TASK on r2SCAN geometries gives cubic SrTiO3 (Pm-3m) with La on 6.25% of the Sr sites (1.0×10²¹ cm⁻³) (periodic array of neutral dopants, at the undoped r2SCAN lattice, no spin-orbit coupling) (remark: the same calculation in HSE06 missed its lab check; forms that distort the whole host were lower) a calculated bandgap shift upon doping, measured between the host-like band edges of 0.131 eV.